formula; space group; method; volume [Å³/atom]
Br₂ClSc; C2/m, #12; r²SCAN+rVV10; 29.0